| crystal | symmetry | case | functional | result |
|---|---|---|---|---|
| Zn$_2$Hg$_3$SeTe$_4$ | #44 | - | PET-MAD-S 1.6 (machine-learned potential) | modulus of rigidity (Hill average) 16.97 GPa; VRH-averaged elastic modulus E 45.05 GPa; Poisson's ratio from the Hill-averaged bulk and shear moduli 0.327; longitudinal wave velocity of the polycrystalline aggregate 3.076 km s⁻¹; transverse sound velocity v$_t$ of the polycrystalline aggregate 1.559 km s⁻¹; θ$_D$^el 164.8 K |
| La$_2$YLuO$_6$ | #6 | biaxial ε$_∥$ = +0.8%, (100) plane | GGA-PBE | energy relative to the unstrained structure 1.318 meV/atom; half-trace of the in-plane stress tensor (compression negative) 1.727 GPa |
| InAlSb2 | Cm | +1% uniaxial strain along [010] | GGA-PBEsol | cell parameter a 21.98 angstrom; lattice parameter b 4.130 angstrom; lattice parameter c 7.057 angstrom; density ρ 6.308 g cm⁻³; average nearest-neighbor distance 2.882 angstrom; minimum distance from Sb to its nearest neighbors 2.823 angstrom |
| IrCu | #221 | - | GGA-PBEsol | volume per atom 12.7 Å^3/atom |